Computed values

Within vdW-DF3-opt2, fluorite ZrO<sub>2</sub> is found to have a max. Γ phonon freq. (computed cell) of 674.1 cm-1.

PbSeS [Pmn2<sub>1</sub>, orthorhombic] was studied in SG4, where its max. Γ phonon freq. (computed cell) equals 379.3 cm-1.

La<sub>2</sub>TeSeF<sub>2</sub> [Amm2, orthorhombic] was studied in r2SCAN meta-GGA, where its max. Γ phonon freq. (computed cell) equals 304.8 cm-1.

Within MACE-MPA-0 (machine-learned potential), Al<sub>2</sub>SbBi [P-4m2, tetragonal] is found to have a max. Γ phonon freq. (computed cell) of 278.5 cm-1.

Li2CdSnTe2Se2 [Fmm2] was studied in r2SCAN meta-GGA, where its max. Γ phonon freq. (computed cell) equals 347.5 cm-1 and its mixing enthalpy with respect to I-42m Li<sub>2</sub>CdSnTe<sub>4</sub> and I-42m Li<sub>2</sub>CdSnSe<sub>4</sub> equals 12.33 meV/atom.

ordered Zn<sub>0.5</sub>Cd<sub>0.5</sub>O [P-4m2, tetragonal] was studied in DFT (PBEsol), where its max. Γ phonon freq. (computed cell) equals 499.4 cm-1 and its mixing enthalpy with respect to F-43m ZnO and F-43m CdO equals 20.78 meV/atom.

ZnCdTe2 [Cm] was studied in HSE06 hybrid DFT, where its max. Γ phonon freq. (computed cell) equals 172.2 cm-1.

AlN [P4<sub>2</sub>/mnm, tetragonal] was studied in r2SCAN meta-GGA, where its max. Γ phonon freq. (computed cell) equals 833.7 cm-1.